{"compound": "VCsS2", "space_group": "C2/c", "method": "PBEsol+DMFT", "largest lasting moment of a d shell in the paramagnet [μB]": 1.153, "largest instantaneous moment of a d shell [μB]": 2.047, "mass enhancement of the quasiparticles": 2.689}
{"compound": "IrNi2Ge4", "space_group": "R-3m", "method": "MACE-MPA-0 (machine-learned potential)", "bulk modulus [GPa]": 131}